DFT results

BiSbTe3 (P2/m, No. 10), silver on the bismuth site, ordered phase of the alloy by DD-RSH-CAM + a hydrogenic model with r²SCAN's band mass (remark: an unsure finite-size correction; spin-orbit coupling matters here, and is left out; less sure for a partly filled d or f shell; this method missed its lab check) => transition level above valence band (0/-1) 0.00 eV, transition level below conduction band (0/-1) 0.47 eV, transition level above valence band (-1/-2) 0.00 eV, transition level below conduction band (-1/-2) 0.47 eV
sphalerite (zinc monosulfide), zinc vacancy, M_tot = 1 μ_B at q = -1, M_tot = 0 μ_B at q = -2 by DD-r²SCAN (remark: one charge is never the lowest (negative U)) => transition level above valence band (-1/-2) 1.11 eV, transition level below conduction band (-1/-2) 2.83 eV
ferroelectric orthorhombic hafnium(IV) oxide, complex of nitrogen on the oxygen site and aluminum on the hafnium site, charge -1, spin 1/2, on the O site with 3 Hf at a mean 2.10 Å, about C1 symmetry, nucleus: O with 3 Hf at 2.02 to 2.10 Å, 2.9 Å from the atom with the most spin by PBEsol on HSE06 geometries (remark: the electron may be partly the host's own; the sign means little, as η is near 1) => quadrupole coupling eQVzz/h of ¹⁷O -1.02 MHz
C on Si's site near the interface of nitrided SiO2 on the polar faces of 4H-SiC, 3.9 Å into the 4H-SiC from interface 2, the C face, (000-1), of 4H-SiC against nitrided SiO2, at a site bonded to 4 C by HISS (remark: one site in one model; the same calculation in HSE06 missed its lab check) => effective correlation energy U (charge 0) 4.10 eV, effective correlation energy U (charge -1) -0.67 eV
GaP (gallium monophosphide), complex of a hydrogen interstitial and a phosphorus vacancy, charge +2, C3v symmetry, local vibrational mode: the highest of 2, mainly a stretch of Ga-H by PBEsol at r²SCAN's lattice => harmonic wavenumber (64-site cell, one k-point) 1469 cm-1
near-interfacial V_O defect with one H atom added, a-HfO2 on a-Al2O3, at a depth of 1.9 Å in amorphous HfO2 from interface 1 by r2SCAN (remark: one site in one model; the passivant doesn't stay bonded at the defect; this method missed its lab check) => O-H bond length (charge state +3) 0.965 Å, harmonic O-H stretch wavenumber (charge state +3) 3712 cm-1, anharmonic O-H stretch wavenumber (charge state +3) 3512 cm-1, harmonic O-D stretch wavenumber (charge state +3) 2702 cm-1, anharmonic O-D stretch wavenumber (charge state +3) 2596 cm-1
ZrO2 (zirconium(IV) oxide) (P4_2/nmc, No. 137), yttrium on the zirconium site by r²SCAN with HSE06 band edges (remark: less sure for a partly filled d or f shell; the host's gap may be too narrow; the carriers probably lie mostly on the host's atoms; this method missed its lab check) => transition level above valence band (+1/-1) 1.36 eV, transition level below conduction band (+1/-1) 4.34 eV
reaction Cu(hfac)(cod)* + H* → Cu(cod)* + Hhfac* on Al/Cu-terminated θ-CuAl2(101), Hhfac: hexafluoroacetylacetone (enol), cod: 1,5-cyclooctadiene, hfac: hexafluoroacetylacetonate by optB88-vdW//rev-vdW-DF2 (remark: the same calculation in rev-vdW-DF2 missed its lab check; the saddle is only one stage's, and another may be higher; a lower path, on which other bonds change too, may exist; a much lower path may exist; DFT didn't follow the whole path) => activation barrier from the separately adsorbed reactants 2.40 eV
hexagonal La2O3 (P-3m1), Zr on La's site next to interstitial H, charge 0, on the O site with 4 La at 2.37 to 2.45 Å, atom: O with 1 Zr at 2.20 Å and 5 La at 2.62 to 3.24 Å, 2.2 Å from the defect by HSE06 ΔSCF on r²SCAN geometries (remark: such values missed their lab check) => core-level O 1s binding-energy shift (relative to the same site in the perfect crystal) 0.46 eV, core-level O 1s binding-energy shift (relative to the mean over O's sites in the perfect crystal) 0.20 eV
rupture of the Si–N linkage of Si(NH2)2(OH)-N(SiH3)2, a molecular model of silicon nitride, by HF together with H3PO4 in aqueous medium, reactants plus 3 explicit H2O, preformed etchant complex conc. 1 M, associative mechanism by B3LYP-D4/C-PCM (remark: this method missed its lab check; probably overstates the barrier, as another protonated group would leave first; ωB97M-V's Si-N barriers are far below those from measured etch rates) => Gibbs energy rise at 25 °C (between the two points that set ωB97M-V's barrier) 47.7 kJ/mol
rutile tin(IV) oxide (P4_2/mnm, No. 136), sulfur on the oxygen site, M_tot = 0 μ_B at q = +2, M_tot = 1 μ_B at q = +1, metastable state at q = +2 by HSE06 (remark: one charge is never the lowest (negative U); a lower electronic state was found; one vibration describes it poorly; from an extrapolated curve; such barriers missed their lab check, and real ones can be far lower) => Marcus capture barrier (electron capture at charge +2) 0.06 eV, Marcus capture barrier (hole capture at charge +1) 0.16 eV
the reaction CH3N(CH)CH2CH2N(CH3)CH3* → CH3N(CH3)CH2CH2NCH3* + CH* on Al-terminated Ni2Al3(10-11) by optB88-vdW//rev-vdW-DF2 (remark: the same calculation in rev-vdW-DF2 missed its lab check) => activation barrier from the adsorbed reactant 0.78 eV